First-principles data

Task: estimate the r2SCAN+SOC result for orthorhombic Ca₃Pt₂Rh₂Ge₄ (calcium platinum rhodium germanide) [Immm, no. 71].
Answer: electronic density of states near the Fermi level (within about 0.4 eV) 0.377 states/eV per atom

Q: What does r2SCAN meta-GGA give for scheelite-type BaWO₄ [I4₁/a, no. 88]?
A: The VRH shear modulus G is 26.19 GPa, the VRH-averaged elastic modulus E is 69.06 GPa, the elastic constant C11 is 98.82 GPa, the elastic constant C12 is 58.10 GPa, the elastic constant C13 is 44.08 GPa and the elastic constant C33 is 85.00 GPa.